{"compound": "AuAg", "space_group": "P-6m2", "method": "PET-OMAD-S (machine-learned potential)", "volume [Å³ per atom]": 16.8}
{"compound": "TiSc₂SrO₆", "space_group": "R32", "method": "GGA-PBEsol", "density [g/cm³]": 4.283, "mean distance to the nearest neighbour [Å]": 1.961, "lattice constant a [Å]": 5.541, "lattice constant c [Å]": 14.06, "mean distance from the Sc site to its 6 nearest neighbours [Å]": 2.110}
{"compound": "Fe3Ge", "space_group": "Pm-3m", "system": "on the lattice of Fe3Si", "observed": "unstrained Fe3Ge (cubic L1_2 (ε1), Pm-3m): saturation moment per atom = 1.65 μB (0 K)", "method": "GGA-PBE", "magnetic moment [μB per atom]": 1.59}
{"compound": "alpha-GeTe", "space_group": "R3m", "method": "rev-vdW-DF2", "energy relative to the rocksalt structure [meV/atom]": -16.78}
{"compound": "gamma-germanium nitride", "system": "biaxial ε_∥ = +2%, (111) plane", "method": "TPSS", "theoretical smallest direct gap [eV]": 1.846}
{"compound": "FeNiO4", "system": "sheet", "method": "LDA", "magnetic moment [μB per atom]": 0.33}
{"compound": "Cd2ZnSTe2", "space_group": "P3m1", "method": "RPBE", "remark": "doubtful: the gap is so narrow that the bands may be crossed or inverted", "theoretical smallest direct gap [eV]": 0.082}
{"compound": "Al₂PAs", "space_group": "Cm", "method": "GFN1-xTB (tight binding)", "bulk modulus [GPa]": 69}